First-principles data

With r²SCAN, we obtain for amorphous In63Sn37 oxide (remark: a learned potential made the glass) a static dielectric constant of 16.2.

Calculations on amorphous Ti64Zr36 oxide with r²SCAN (remark: a learned potential made the glass) yield a static dielectric constant of 28.4.

Calculations on Ge0.82Hf0.18O2 glass with r²SCAN (remark: a learned potential made the glass) yield a static dielectric constant of 8.09.

Calculations on Ge15Se77Te8 glass with r²SCAN (remark: a learned potential made the glass) yield a static dielectric constant of 10.8.

Calculations on In0.5Sn0.4Ga0.1O1.7 glass with r²SCAN (remark: a learned potential made the glass) yield a static dielectric constant of 15.3.

With r²SCAN, we obtain for Nb0.7La0.16Si0.14O2.27 glass (remark: a learned potential made the glass) a static dielectric constant of 18.8.

With r²SCAN, we obtain for Zr0.48Al0.29Ta0.23O1.97 glass (remark: a learned potential made the glass) a static dielectric constant of 17.6.

Calculations on Ge50Sb6Se44 glass with r²SCAN (remark: a learned potential made the glass) yield a static dielectric constant of 22.2.

With r²SCAN, we obtain for SiCaOxNy glass (Si:Ca = 69:31, O:N = 65:35) (remark: a learned potential made the glass) a static dielectric constant of 8.84.

With r²SCAN, we obtain for La0.38Ti0.33Hf0.29O1.81 glass (remark: a learned potential made the glass) a static dielectric constant of 22.7.

With r²SCAN, we obtain for Hf0.56Ta0.3Si0.14O2.15 glass (remark: a learned potential made the glass) a static dielectric constant of 15.9.

With r²SCAN, we obtain for Si0.82Al0.18O1.91 glass (remark: a learned potential made the glass) a static dielectric constant of 4.14.

With r²SCAN, we obtain for Zr0.56Y0.44O1.78 glass (remark: a learned potential made the glass) a static dielectric constant of 21.2.

With r²SCAN, we obtain for AlHfLaSiOxNy glass (Al:Hf:La:Si = 68:11:11:10, O:N = 83:17) (remark: a learned potential made the glass) a static dielectric constant of 11.1.

Calculations on Sn0.36In0.28Zn0.18Zr0.18O1.68 glass with r²SCAN (remark: a learned potential made the glass) yield a static dielectric constant of 15.2.

Calculations on a-Hf0.67Ta0.25Al0.08Ox with r²SCAN (remark: a learned potential made the glass) yield a static dielectric constant of 19.8.